Simulation summary

Crystal, System, Functional, Remark, Result
aqueous Si-Si cleavage reaction between HF and the SiH2(OH)-Si(SiH3)3 cluster model of silicon, "3 further explicit waters, etchant at 1 mol/L, associative path", LC-ωPBE-D3(BJ)/SMD//B3LYP-D4, this method missed its lab check, largest free energy barrier at 25 °C measured from the reactants or any preceding minimum 68.9 kJ mol⁻¹; log10 of the per-bond transition state theory rate in s⁻¹ at 25 °C in 1 M etchant 0.7
aqueous cleavage of the Ge-O bond of GeH3-OH by H2O2 (keeping its O-O bond), "3 further explicit waters, etchant at 1 mol/L, an alternative to the lowest path found, associative path", r2SCAN-D4/SMD//B3LYP-D4, "this method missed its lab check; rough, as a constrained structure stands in for a saddle", largest free energy barrier at 25 °C measured from the reactants or any preceding minimum 70.1 kJ mol⁻¹
Ge–H bond-breaking reaction of SiGe with HF in aqueous media (cluster model: GeH(SiH3)F–H), "3 further explicit waters, etchant at 1 mol/L, associative path", r2SCAN-D4/SMD//B3LYP-D4, this method missed its lab check; ωB97M-V's barriers for Ge and SiGe are far above those from measured etch rates, largest free energy barrier at 25 °C measured from the reactants or any preceding minimum 102.8 kJ mol⁻¹; log10 of the per-bond transition state theory rate in s⁻¹ at 25 °C in 1 M etchant -5.2
Ge–Sn bond cleavage in GeF3-SnH3 (a cluster model of GeSn) by F⁻ in aqueous solution, "3 further explicit waters, etchant at 1 mol/L, associative path", ωB97M-V/C-PCM//B3LYP-D4, this method missed its lab check, largest free energy barrier at 25 °C measured from the reactants or any preceding minimum 103.0 kJ mol⁻¹; log10 of the per-bond transition state theory rate in s⁻¹ at 25 °C in 1 M etchant -5.2
the aqueous oxidation of the Si-H bond of SiH2(GeH3)-H (a cluster model of SiGe) by peracetic acid, "3 further explicit waters, etchant at 1 mol/L, multistep oxidation", ωB97M-V/SMD//B3LYP-D4, this method missed its lab check, "largest free energy barrier at 25 °C measured from the reactants or any preceding minimum 137.8 kJ mol⁻¹; log10 of the per-bond transition state theory rate in s⁻¹ at 25 °C in 1 M etchant -11.4; log k_2 (Eyring, per bond, k_2 in M⁻¹ s⁻¹, 25 °C, infinite dilution) -11.4"
Si–N bond-breaking reaction between OH⁻ and a cluster mimicking silicon nitride (Si(NH2)2(OH)-NHSiH3) under aqueous conditions, "3 further explicit waters, etchant at 1 mol/L, an alternative to the lowest path found, associative path", ωB97M-V/SMD//B3LYP-D4, this method missed its lab check; ωB97M-V's Si-N barriers are far below those from measured etch rates, largest free energy barrier at 25 °C measured from the reactants or any preceding minimum 63.7 kJ mol⁻¹
the aqueous cleavage of the Si-O bond of SiF3-OPO(OH)2 (a cluster model of phosphosilicate glass) by OH⁻, "3 further explicit waters, etchant at 1 mol/L, an alternative to the lowest path found, associative path", r2SCAN-D4/SMD//B3LYP-D4, this method missed its lab check, largest free energy barrier at 25 °C measured from the reactants or any preceding minimum 23.9 kJ mol⁻¹
"reaction GeH2(GeH3)-GeH3 + HF2⁻ (Ge-Ge cleavage, aqueous, Ge cluster model)", "3 further explicit waters, etchant at 1 mol/L, direct path with no adduct", DLPNO-CCSD(T)/CBS//B3LYP-D4 plus ωB97M-V/SMD solvation, this method missed its lab check; a lower path may exist; ωB97M-V's barriers for Ge and SiGe are far above those from measured etch rates, largest free energy barrier at 25 °C measured from the reactants or any preceding minimum 157.8 kJ mol⁻¹; log10 of the per-bond transition state theory rate in s⁻¹ at 25 °C in 1 M etchant -14.8
wet-etch step in which aqueous HF breaks the Si-H bond of Si(OSiH3)3-H (cluster model for native oxide on silicon), "3 further explicit waters, etchant at 1 mol/L, associative path", ωB97M-V/C-PCM//B3LYP-D4, this method missed its lab check, largest free energy barrier at 25 °C measured from the reactants or any preceding minimum 91.8 kJ mol⁻¹; log10 of the per-bond transition state theory rate in s⁻¹ at 25 °C in 1 M etchant -3.3
breaking of the Si–N bond by aqueous HF plus H3O⁺ in a Si(OSiH3)(NH2)2-NHSiH3 cluster representing silicon oxynitride, "3 further explicit waters, etchant at 1 mol/L, its parts already together, an alternative to the lowest path found, associative path", ωB97M-V/SMD//B3LYP-D4, this method missed its lab check; ωB97M-V's Si-N barriers are far below those from measured etch rates, largest free energy barrier at 25 °C measured from the reactants or any preceding minimum 25.5 kJ mol⁻¹
reaction of H3PO4(aq) with the low-k SiOCH model cluster Si(CH3)3-OH that cleaves the Si–O bond, "3 further explicit waters, etchant at 1 mol/L, direct path with no adduct", ωB97M-V/SMD//B3LYP-D4, this method missed its lab check; a structure keeps a stray imaginary mode, "largest free energy barrier at 25 °C measured from the reactants or any preceding minimum 86.1 kJ mol⁻¹; log10 of the per-bond transition state theory rate in s⁻¹ at 25 °C in 1 M etchant -2.3; log k_2 (Eyring, per bond, k_2 in M⁻¹ s⁻¹, 25 °C, infinite dilution) -2.3"
aqueous-phase Si–O bond scission in the SiO2 cluster model Si(OSiH3)(OH)2-OSiH3 by HF in the presence of H3PO4, "3 further explicit waters, etchant at 1 mol/L, its parts already together, associative path", ωB97M-V/C-PCM//B3LYP-D4, this method missed its lab check, "largest free energy barrier at 25 °C measured from the reactants or any preceding minimum 67.4 kJ mol⁻¹; log10 k (Eyring, per bond, k in s⁻¹, 25 °C, 1 M preassociated etchant) 1.0"
aqueous cleavage of the Hf-O bond of Hf(OH)3-OZr(OH)3 (a cluster model of doped or mixed HfO2) by F⁻, "3 further explicit waters, etchant at 1 mol/L, an alternative to the lowest path found, a path on which the metal first binds the new group", PBE0-D3(BJ)/SMD//B3LYP-D4, "this method missed its lab check; the metal has fewer neighbors than in many solids, so may react far more easily than its film; the metal may hold too few waters; ωB97M-V's barriers on metals are below measured ones; forms with a further bridge, which can be much lower, were left out", largest free energy barrier at 25 °C measured from the reactants or any preceding minimum 54.5 kJ mol⁻¹
aqueous Si-Cl scission on post-halogen-etch Si (SiH(SiH3)2-Cl cluster) with F⁻ as the attacking species, "3 further explicit waters, etchant at 1 mol/L, associative path", DLPNO-CCSD(T)/CBS//B3LYP-D4 plus ωB97M-V/SMD solvation, "this method missed its lab check; rough, as its top isn't a saddle", largest free energy barrier at 25 °C measured from the reactants or any preceding minimum 36.0 kJ mol⁻¹; log10 of the per-bond transition state theory rate in s⁻¹ at 25 °C in 1 M etchant 6.5
aqueous oxidation of the Si-H bond of Si(SiH3)(NH2)(OH)-H (a cluster model of silicon with nitrogen) by peracetic acid, "3 further explicit waters, etchant at 1 mol/L, multistep oxidation", r2SCAN-D4/SMD//B3LYP-D4, "this method missed its lab check; probably overstates the barrier, as another protonated group would leave first", largest free energy barrier at 25 °C measured from the reactants or any preceding minimum 28.2 kJ mol⁻¹; log10 of the per-bond transition state theory rate in s⁻¹ at 25 °C in 1 M etchant 7.8
"Si–N bond scission in Si(CH3)(NH2)2-NHSiH3, a molecular model of SiCN, via acidic hydrolysis with H3O⁺ in water", "3 further explicit waters, etchant at 1 mol/L, an alternative to the lowest path found, associative path", LC-ωPBE-D3(BJ)/SMD//B3LYP-D4, this method missed its lab check; ωB97M-V's Si-N barriers are far below those from measured etch rates, largest free energy barrier at 25 °C measured from the reactants or any preceding minimum 77.1 kJ mol⁻¹